formula  symmetry  functional  result
NaLi2BiBr6  R3, no. 146  r²SCAN  volume 28 Å³/atom
Cs4Na2Li2TeSe3  Fmm2, no. 42  B3LYP  computed band gap 3.2 eV
Pd5Ag3  Cmmm  LDA (VWN)  density of states within about 0.2 eV of the Fermi level 0.859 states/eV per atom
V5WN6  P-62m  SCAN+rVV10  density of states within about 0.4 eV of the Fermi level 0.228 states/eV per atom
Ba3SeTe2  P-3m1, no. 164  PET-MAD-S 1.6 (machine-learned potential)  energy of formation -2.2 eV/atom
Cd2HgZnSe4  R3m, no. 160  Stillinger-Weber (force field)  volume 26 Å³/atom
ZrAs2O6F2  P-3m1  rVV10  mean electron mass 0.57 m_e
ScTa3  P6_3/mmc, no. 194  BEEF-vdW  volume 20 Å³/atom